Computed values

compound & case & method & remark & result \\
\hline
bare a-InGaZnO$_4$ surface & surface Ga atom (bonded to 4 O, and to N of the adsorbate; 1.8 Å below the adsorbate-free surface's top heavy atom) beside intact adsorbed Ti(NMe2)4, coverage = 0.86/nm2 & r2SCAN ΔSCF on r2SCAN+rVV10 geometries & its lab check passed, but had no case like this; one small patch, and a learned potential made the glass; at best metastable, as a reacted form is lower & gallium 2p3/2 core-electron binding energy shift (ΔCEBE) from the same level in the substrate -0.26 eV; Ga 2p3/2 BE shift from the substrate line (initial-state part only) -0.28 eV; relaxation contribution to the Ga 2p3/2 chemical shift with respect to the substrate peak 0.02 eV \\
GaN(0001) with 0.75 ML OH and 0.25 ML H$_2$O together capping every top Ga atom & surface Ga atom (bonded to O and 3 N; 1.8 Å below the surface's top heavy atom; one of 12 alike) & r2SCAN ΔSCF on r2SCAN+rVV10 geometries & its lab check passed, but had no case like this; the slab has an unscreened polarization field; the surface is metastable, as it has a lower form; the slab's own field lowers the top's lines by roughly 0.2 eV against the substrate's & gallium 2p3/2 core-electron binding energy shift (ΔCEBE) from the same level in the substrate -0.06 eV; Ga 2p3/2 BE shift from the substrate line (initial-state part only) -0.37 eV \\
bare GaAs(110) & surface Ga atom (bonded to 3 As, and to N of the adsorbate; 0.4 Å below the adsorbate-free surface's top heavy atom) beside intact adsorbed pyridine, coverage 0.74 per nm² & HSE06 ΔSCF on r2SCAN+rVV10 geometries & its lab check passed, but had no case like this & gallium 2p3/2 core-electron binding energy shift (ΔCEBE) from the same level in the substrate 0.09 eV \\
hydroxylated m-HfO$_2$($\bar{1}$11) with terminal and bridging OH coverages of 2.3 and 2.3 nm⁻² & Ga atom (bonded to 3 C, and to O of the surface) of intact adsorbed GaEt3, coverage = 0.76/nm2 & HSE06 ΔSCF on r2SCAN+rVV10 geometries & not checked against measurements & core-level Ga 2p3/2 binding-energy shift (relative to Ga bonded to 3 C in gaseous GaEt3) -1.79 eV \\